Simulation summary

- Ag1 Al1 Cu2 (space group R3m): EAM (force field) volume 14.6 Å³/atom
- HgZnSe2 (space group P3m1): PET-MAD-S 1.6 (machine-learned potential) volume 26.1 Å³/atom
- Cu5 In3 O4 (space group C2/m): GGA-PBE volume 17.7 Å³/atom
- MgZn3O4 (space group P3m1), -3% biaxial strain in the (0001) plane: rigid-ion Morse (force field) volume 11.4 Å³/atom
- PdNi5Al6 (space group C2/m), -1.5% biaxial strain in the (010) plane: SevenNet-l3i5 (machine-learned potential) volume 12.5 Å³/atom
- Mg2Cd2ZnHgTe6 (space group P1), C2 order with 50% unlike pairs: r²SCAN volume 33.6 Å³/atom
- O9 Pb3 Ti2 Zr1 (space group Pmm2): PET-OMat-S (machine-learned potential) volume 14.3 Å³/atom
- Ga4Al4NP7 (space group Cm): PBE+D3(BJ) volume 19.0 Å³/atom
- Ge1 In1 Ni2 (space group Fm-3m): r²SCAN volume 13.9 Å³/atom
- Co2NiSi6 (space group Cmcm): GGA-PBE volume 12.9 Å³/atom
- Ca1 Cd1 Zn1 (space group Ima2), (001) plane strained biaxially by -1.5%: PET-OMAD-S (machine-learned potential) volume 22.3 Å³/atom
- Al2AsSb (space group P3m1): r²SCAN+D4 volume 25.8 Å³/atom